Computed values

compound  symmetry  system  method  remark  net spin moment [μB per atom]  measured
Rh2NiSn  Fm-3m  -  LDA  -  0.2  saturation moment per atom = 0.15 μB (L2_1 Heusler, 4.2 K, in 66 kOe field)
Fe5Pd7  C2/m  (100) surface plane, 6.6 Å slab  LDA  -  1.5  -
Ni5Al  Pmmn  (010) surface plane, 11.1 Å slab  HSE06  -  0.5  -
MnPd  P4/mmm  -  PBEsol  not the ground state  2.2  -
Fe2O3  R-3c  -  LDA  doubtful: the run may have ended in a false, metastable or unconverged electronic or spin state  0.4  saturation moment per atom = 0.002 μB (α (hematite), in a saturating field, along perpendicular to [111], weak ferromagnetic moment of canted antiferromagnet)
K2CuVSe4  Fddd  (100) surface, 5.5 Å film  LDA  -  0.1  -
CeTeCl  P4/nmm  (001) surface plane, 8.1 Å slab  WC  -  0.3  -
RhCoNiAl3  P3m1  (11-20) surface plane, 6.1 Å slab  PBEsol  -  0.0  -
TiMnPtAl  F-43m  (110) surface, 6.3 Å film  r2SCAN  doubtful  0.7  -
Co4Ni  -  (110) thin film, ~8 Å thick ({210} of the parent cubic lattice)  mBEEF  -  1.7  -
FeTi2O5  Cmcm  (001) surface plane, 10.0 Å slab  HSE06  -  0.5  -
CrCo5  Amm2  (010) surface, 7.4 Å film  PBEsol  doubtful: the cells may be in different spin or electronic states, so their differences needn't come from the stated change  0.9  -
Nb2AlCo5  C222  -  r2SCAN  -  0.5  -
Mn2Fe2PdPt5Ni6  Fmm2  -  PBEsol  -  1.2  -
Mn2Ga2Se5  P-3m1  -  MS0  not the ground state  1.1  -
Hf2TiVTe8  C2/m  -  HSE06+D3(BJ)  -  0.1  -
Ca4FeMnNiC5  Cm  -  HSE06  -  0.5  -
SrCuCo2F8  Cmmm  (010) surface, 7.2 Å film  MVS  -  0.6  -
Tm  -  (001) thin film, ~8 Å thick, outermost Tm replaced by Y  LDA (VWN)  doubtful  0.2  -
WMoGe4  -  (110) thin film, ~9 Å thick, outermost Mo replaced by V  HSE06  -  0.3  -
LiVSi2O6 clinopyroxene  C2/c  (001) surface plane, 4.9 Å slab  HSE06  -  0.2  -
PtNi5  P4/mmm  (110) surface plane, 7.3 Å slab  PBEsol  -  0.6  -
Fe4Pt2Pd  I4mm  -  r2SCAN  -  1.7  -
LaCo2  P6/mmm  -  PBEsol  -  0.4  -